DFT results

We ran r2SCAN on CaBiBO4 [C2/m] and found that its mean distance from B to its 3 nearest neighbours is 1.377 Å.